DFT results

When a parallel bilayer of CdI2-type ZnBr2 on PtSe2 midway between AbC AbC and AbC BcA stacking (stacking listed bottom to top, anions in uppercase, layers strained to a common in-plane lattice constant) is calculated with LDA (remark: not checked against measurements), the interlayer sliding energy measured from the AbC AbC registry is 12.99 meV per unit cell, the interlayer separation measured between the facing planes of atoms is 3.160 Å and the potential step (top vacuum minus bottom vacuum) is 209.2 mV.
We ran LDA on a bilayer of SnSSe (S-Sn-Se from the bottom) on PtSe2 in AbC BcA stacking (sites lettered from the bottom, anions in capitals, strained to a common lattice) (remark: not checked against measurements) and found that its interlayer sliding energy measured from the AbC AbC registry is 25.02 meV per unit cell, its interlayer separation measured between the facing planes of atoms is 2.727 Å, its potential step (top vacuum minus bottom vacuum) is 200.5 mV, its interlayer shear mode frequency in the rigid-layer approximation is 19.1 cm-1 and its ω_LBM (rigid layers) is 33.6 cm-1.
When a bilayer of BiTeBr (Te-Bi-Br from the bottom) in AbC CaB stacking (sites lettered from the bottom, anions in capitals) is calculated with HSE06-D3(BJ) on r²SCAN+rVV10 geometries (remark: not checked against measurements; sensitive to the layer spacing, which this method didn't relax), the interlayer sliding energy measured from the AbC AbC registry is 143.50 meV per unit cell.